Simulation summary

## scandium gallium aluminum nitride (ScGaAlN3) in Imm2, biaxially strained by -1% in the (001) plane
PBEsol on HSE06 bands with spin–orbit coupling results
mean mobility of electrons over crystal directions at 300 K: 177.4 cm² V⁻¹ s⁻¹
average in-plane electron mobility at 300 K (strain plane): 128.6 cm² V⁻¹ s⁻¹
electron mobility μ⊥ (perpendicular to the strained plane, T = 300 K): 275.0 cm² V⁻¹ s⁻¹
directionally averaged hole mobility at 300 K: 125.9 cm² V⁻¹ s⁻¹
300 K average hole mobility in the plane of the applied strain: 147.3 cm² V⁻¹ s⁻¹
μp normal to the strained plane at 300 K: 83.13 cm² V⁻¹ s⁻¹

## B2 MnPd in Pm-3m, -1.2% biaxial strain in the (001) plane
DFT-HSE06 results
remark: not the ground state; without LO-TO splitting
maximum zone-center phonon frequency (no LO-TO splitting): 197 1/cm

## Ag2AuGaF6 in C2/m
DFT (LDA) results
remark: doubtful
harmonic mean of the directional hole effective masses: 1.779 m₀

## ZrIrCuAl intermetallic in F-43m
DFT-r2SCAN results
near-Fermi-level density of states (DOS, window half-width ≈ 0.2 eV): 0.666 states/eV per atom
mean carrier speed at the Fermi energy: 3.703 10⁵ m/s
GH: 35.46 GPa
Hill-averaged Young's modulus: 99.78 GPa
elastic stiffness constant C11: 214.7 GPa
elastic stiffness constant C12: 160.8 GPa

## gadolinium gallium oxide (Gd3GaO) in Pm-3m, under uniaxial strain of -3.6% in the [001] direction
WC results
remark: not the ground state
net magnetic moment μ: 4.3 μ_B/atom

## rock-salt CaTe in Fm-3m, -2.4% biaxial strain in the (001) plane
DFT-PBEsol results
strain energy Es: 13.02 meV atom⁻¹
average in-plane stress (σxx + σyy)/2 (tensile > 0): -2.908 GPa

## BeCdZn2S4 in I-42m
AK13 results
mean high-frequency relative permittivity: 4.772
orientationally averaged refractive index in the long-wavelength limit: 2.185
ne − no: -0.040

## AuInSn in P4/nmm
DFT-r2SCAN results
cell parameter a: 4.301 Å
unit-cell parameter c: 7.503 Å
mass density: 10.30 g/cc
⟨dNN⟩: 2.808 Å

## rubidium copper sulfide (RbCuS) in I4/mmm, initial space group I4/mmm
DFT-r2SCAN results
cell volume per atom: 33 A^3/atom

## HfIr2Ga intermetallic in I4/mmm, biaxially strained by -2.4% in the (001) plane
vdW-DF-cx results
cell volume per atom: 15 A^3/atom

## cesium sodium rhodium fluoride (Cs2NaRhF6) in Fm-3m, biaxially strained by +3% in the (001) plane
DFT-PBEsol results
remark: without LO-TO splitting
maximum zone-center phonon frequency (no LO-TO splitting): 509 1/cm

## pyrite-type tin(IV) oxide in Pa-3, under uniaxial strain of +0.5% in the [111] direction
DFT-PBEsol results
lowest zone-centre optic mode frequency (negative when imaginary): 95.10 1/cm